Calculated properties

According to HSE06, O vacancy with added H near the amorphous HfO2/amorphous SiO2 interface (depth in a-HfO2 = 5.5 Å, relative to interface 1) (remark: one site in one model; the passivant doesn't stay bonded at the defect; this method missed its lab check) has a thermodynamic charge-state transition energy (+3/+1) measured from the valence band top of amorphous HfO2 of 2.94 eV.

According to r²SCAN, an O vacancy near the interface of amorphous HfO2 on amorphous Al2O3 (0.9 Å into the amorphous HfO2 from interface 1) (remark: one site in one model; a metastable level in HSE06; a nearby site is lower; a lower state of another sort isn't counted; the same calculation in HSE06 missed its lab check) has a thermodynamic charge-state transition energy (+1/0) measured from the valence band top of amorphous HfO2 of 2.46 eV.